DFT results

According to transition-state theory on rev-vdW-DF2//r2SCAN+rVV10, the reaction O-WF5* + H2 → O-WHF4* + HF (co-reactant's ligand exchange; following O-H* + WF6 → O-WF5* + HF; the grafted W is bonded to one O of the surface) on hydroxylated α-cristobalite SiO2(101) with 4.9 single silanols per nm² (lateral cell area of 1.63 nm²) (remark: r2SCAN+rVV10 missed its lab check on barriers) has a log10 of the rate in s⁻¹ per unoccupied site for gas-phase reactant at 1 Torr crossing the barrier at 100 °C of -19.6, a log10 of the rate in s⁻¹ per unoccupied site for gas-phase reactant at 1 Torr crossing the barrier at 200 °C of -14.8, a log10 of the rate in s⁻¹ per unoccupied site for gas-phase reactant at 1 Torr crossing the barrier at 300 °C of -11.6 and a log10 of the rate in s⁻¹ per unoccupied site for gas-phase reactant at 1 Torr crossing the barrier at 400 °C of -9.4.